HSE06 gives Ge substituting for Al in NbRu2Al (space group Fm-3m) (1 in 8) a density of states within about 0.4 eV of the Fermi energy of 0.193 states/eV per atom.
MS-PBEl gives zinc incorporated on the aluminum sublattice (Zn_{Al}) (site 1 of 3) in tetragonal Al5In (space group P4/mmm) (substituted fraction x = 1/20) (remark: doubtful: the k-mesh, or the interpolation on it, may be too coarse) a density of states within about 0.4 eV of the Fermi energy of 0.377 states/eV per atom.
r2SCAN+rVV10 predicts that a (0 1 0)-oriented surface of double perovskite OsFeCa2O6 (5.5 Å thick layer) (remark: doubtful: the run may have ended in a false, metastable or unconverged electronic or spin state) has a VBM depth below vacuum of 4.64 eV.
r²SCAN predicts that tetragonal Zn3Zr12Hf (space group P4/mmm) has a lattice constant a of 4.394 Å and a unit-cell edge length c of 17.56 Å.